Computed values

* clean (111) surface of copper, (cyclopentadienyl)tris(dimethylamido)hafnium adsorbed on a full inhibitor layer of aniline (bound by aniline → C6H6N* + ½ H2; 5.4 per nm²), less one molecule per cell,, slab cell with a surface area of 1.48 nm²: r2SCAN+rVV10 shortest distance from the molecule's H to an inhibitor's H 2.31 Å, height of the precursor's Hf above the undisturbed layer's top heavy atom 4.1 Å, net Bader charge of the adsorbed molecule 0.00 e
* O-deficient site (V_O) with added H close to the a-HfO₂/a-In₂O₃ interface, 2.0 angstroms inside the HfO₂ (amorphous) from interface 1: r2SCAN meta-GGA (remark: one site in one model; a lower structure may be missing; the passivant doesn't stay bonded at the defect; not checked against measurements) binding energy (positive if bound) relative to interstitial H 5.4 Å into the amorphous HfO2 (Fermi level at the VBM of amorphous In2O3) 0.70 eV, binding energy (positive if bound) relative to interstitial H 5.4 Å into the amorphous HfO2 (Fermi level at the CBM of amorphous In2O3) 0.70 eV
* methylated a-SiO₂ (SiOCH model) with 2.8 Si-CH₃ and 1.4 OH per nm², inhibitor layer of HCOOH (bound by HCOOH + OH* → CHO2* + H2O), 1.45 nm² slab cell, inhibitor loading 0.7 molecules/nm²: r2SCAN+rVV10 (remark: one patch of a glass that a learned potential made; the slab may have a lower form) highest occupied level of the slab (relative to vacuum) -7.23 eV, lowest unoccupied level of the slab (relative to vacuum) -1.39 eV
* amorphous indium-zinc oxide (1:2 In:Zn), O atom (neighbours Zn at 1.89 Å (which has 2 O), Zn at 1.99 Å (4 O), Zn at 2.06 Å (4 O), In at 2.11 Å (5 O); 2.77 Å from the defect) at an O vacancy holding one H (charge 0; as H on metal; the missing O was bonded to 1 In and 3 Zn; nearest metals Zn at 2.0 Å, Zn at 2.2 Å, Zn at 2.3 Å, In at 2.4 Å and Zn at 2.7 Å): LAK on r2SCAN geometries (remark: a learned potential made the glass; it may ionize in a larger cell; this form is never the stable one in HSE06) net s spin on the atom (in its PAW sphere) 0.008 electrons, net p spin on the atom (in its PAW sphere) 0.078 electrons
* Pt adatom on free-standing 1H-MoS₂ monolayer with a MoS_3 vacancy cut from the upper face, one Mo removed with three of its S neighbours: HSE06+rVV10 on r2SCAN+rVV10 geometries (remark: not checked against measurements; a trap on the path costs more to leave; from below, a trap on the path costs more to leave; leaving the opening costs more; this method shows no barrier at that structure) barrier to pass through the sheet from where it lands (from above) -0.02 eV
* hydrogenated amorphous silicon nitride (SiN:H) with 20% H (modelled as Si44N62H26), reaction Si-H + HF → Si-F + H2 of one molecule with one Si-H bond, at one 1.48 Å bond picked for a low transition state, with the attacked Si bonded to H at 1.48, N at 1.71, N at 1.76 and N at 1.79 Å, and the leaving H to 1 Si: transition-state theory on r2SCAN+rVV10 (remark: not checked against measurements; the glass is a bond-switching model; other bonds change too; may be several orders of magnitude too high; the highest of 2 saddles; a higher saddle may lie on the way; no tunnelling or back reaction) log10 of the rate constant in s⁻¹ (once the molecule is beside the bond, 25 °C) -16.0, log10 of the rate per bond in s⁻¹ (in equilibrium with the gas at 1 bar, 25 °C) -16.0
* NF₃ on the bare rhodium (111) surface, coverage 1.01 × 10¹⁴ cm⁻², molecular state: r2SCAN+rVV10 (remark: at best metastable, as a reacted form is lower in r2SCAN+rVV10) shortest bond from adsorbate N to surface Rh 1.98 Å, largest change in F-N bond length on adsorption 0.029 Å
* zinc-blende SiGe in F4̄3m, hydrogen-oxygen pair (Hᵢ–Oᵢ), an ordered alloy, charge +1, C1 symmetry, local vibrational mode: the highest of 5 found about its light atoms, mainly a stretch of O-H: PBEsol at r2SCAN's lattice (remark: further local modes may be missing) harmonic wavenumber (64-site cell, one k-point) 3174 cm-1
* InGaZnO₄ with an amorphous structure, Zn atom (neighbours O at 1.87, 1.92, 1.94 and 2.13 Å; nearest metal Zn at 3.05 Å), no defects, quench #8: LAK ΔSCF on r2SCAN geometries (remark: not checked against measurements; a learned potential made the glass) core-level Zn 2p binding-energy shift (relative to its element's mean in the defect-free film) -0.50 eV
* Pd3TlH in Pm-3m, r2SCAN structure: r2SCAN meta-GGA product ρλ of resistivity and mean free path (constant mean free path) 48.7 ×10⁻¹⁶ Ω m²
* reaction HF* → F* + H* on Al-terminated θ-CuAl2(001) precovered with 10.9 F per nm², lateral cell area: 1.46 nm²: harmonic transition-state theory on optB88-vdW//rev-vdW-DF2 (remark: the same calculation in rev-vdW-DF2 missed its lab check on clean surfaces' barriers; the surface itself rearranges; the layer rearranges into a lower form than its reference; the layer has a lower arrangement that the search missed; the barrier may be too high, as the path starts above the reactants' lowest state; counts from the reactant's rearranged layer; the top may be too high, as its layer is in a higher form than the reactant's; the search may have missed a lower arrangement of the layer; may include a further rebuilding of the surface; the saddle is mainly another motion than the bond's breaking) log10 of the forward rate constant in s⁻¹ (200 °C) 4.4, log10 of the forward rate constant in s⁻¹ (300 °C) 6.2, log10 of the forward rate constant in s⁻¹ (400 °C) 7.5
* gaseous NbF4(AsH3), name: (arsine)tetrafluoroniobium: ωB97M-V//ωB97X-D3(BJ) (remark: not checked against measurements; a ground state's spin is unsure) adiabatic electron affinity (the anion is in loosely held pieces) 1.48 eV